According to r²SCAN, a (041)-oriented surface of orthorhombic Cu6CaGe2 (Cmcm) has a γ_surf of 1.07 J/m².

According to r²SCAN+rVV10, a bilayer with MgPSe3 on top of zirconium nitride iodide has an interlayer binding energy of 13.2 meV/Å², an interface spacing of 3.67 angstrom and an interface dipole of 0.0231 eV.

At the r²SCAN+rVV10 level, a film of molybdenum disilicide (001) on hexagonal molybdenum disulfide (0001) (remark: this method failed a lab check: work of separation) shows a work per unit area to separate the interface into two free surfaces of 0.552 J/m².

At the r²SCAN level, hexagonal Co3Mn2Si (P6_3/mmc) shows a maximum local moment m_max of 3.74 Bohr magnetons, a μ_0M of 1.99 T, an abs(P(E_F)) of 49 % and an E(lowest non-FM order) − E(FM) of 51 meV per magnetic atom.

According to r²SCAN+rVV10, a film of zinc selenide (111)A on Sb2TeSe2(0001) has a work per unit area to separate the interface into two free surfaces of 0.374 J/m², a shortest interfacial contact distance of 3.03 angstrom and an interface dipole of 0.696 eV.

At the r²SCAN+rVV10 level, a film of Nb3Au(100) on antimony selenide (100) (remark: this method failed a lab check: work of separation) shows a work per unit area to separate the interface into two free surfaces of 2.59 J/m².

According to r²SCAN+rVV10, tetragonal CuN3 (I4_1/amd) has a crystallographic density D_x of 3.85 g/cc, an energy above the lowest-energy combination of other phases of 598 meV atom⁻¹ and a cohesive energy of 4.07 eV/atom. Experiment gives CuN3 (tetragonal, I41/a) a density of 3.26 g/cm³ (298 K).

At the r²SCAN+rVV10 level, a bilayer with zirconium triselenide on top of gallium selenide shows an interlayer binding energy of 14.2 meV/Å², an interface spacing of 3.54 angstrom and an interface dipole of 0.0145 eV.

According to r²SCAN+rVV10, a film of aluminum(111) on gallium antimonide (110) (remark: this method failed a lab check: work of separation) has a work per unit area to separate the interface into two free surfaces of 0.876 J/m².

At the r²SCAN+rVV10 with HSE06 band edges level, the barium orthotitanate (001)/bismuth oxysulfide (110) heterointerface shows a valence band step from Bi2O2S to Ba2TiO4 of -1.36 eV and a conduction band step from Bi2O2S to Ba2TiO4 of 3.06 eV.

At the r²SCAN+rVV10 level, a film of indium tantalate (110) on dicesium trisulfide (010) shows a work per unit area to separate the interface into two free surfaces of 0.714 J/m², a shortest interfacial contact distance of 2.53 angstrom and an interface dipole of 1.48 eV.

At the r²SCAN+rVV10 with HSE06 band edges level, a bilayer with W0.75Mo0.25Se2 on top of SnSb2Te4 (remark: this method failed a lab check: barrier for holes) shows a valence band step from W0.75Mo0.25Se2 to SnSb2Te4 of 0.359 eV.

According to r²SCAN+rVV10 with HSE06 band edges, the xenon(110)/SrBi2O4(100) heterointerface has a valence band step from SrBi2O4 to Xe of -2.60 eV and a conduction band step from SrBi2O4 to Xe of 0.832 eV.

At the r²SCAN+rVV10 with HSE06 band edges level, P-3m1 Er2O2Se(0001) on P63/mmc MoSe2(0001) (remark: 4f levels left out) shows a valence band step from MoSe2 to Er2O2Se of 0.629 eV and a conduction band step from MoSe2 to Er2O2Se of 2.20 eV.

According to r²SCAN+rVV10, a bilayer with MoSeTe on top of PtTeS (remark: unreliable, as it has next to no gap) has an interlayer binding energy of 17.4 meV/Å², an interface spacing of 3.51 angstrom and an interface dipole of -0.485 eV.

According to r²SCAN+rVV10 with HSE06 band edges, the potassium bromide (100)/silicon(111) heterointerface has a valence band step from Si to KBr of -3.02 eV and a conduction band step from Si to KBr of 1.38 eV.